Calculated properties

MgCdZn2Se4 (Amm2) by PBE (remark: doubtful: it includes the strain energy of another functional's geometry) => formation energy -0.7 eV per atom
LuGa3 (Pm-3m) by r2SCAN => lowest optical phonon at the zone centre (negative if imaginary) 95.59 cm⁻¹
In4P2AsSb (R3m) by r²SCAN+SOC => lowest optical phonon at the zone centre (negative if imaginary) 32.43 cm⁻¹
GeSb2Te4, sheet, +0.5% uniaxial strain in its plane, at right angles to a shortest lattice vector by rSCAN => energy relative to the unstrained cell 0.094 meV/atom, uniaxial stress, positive in tension 0.357 N/m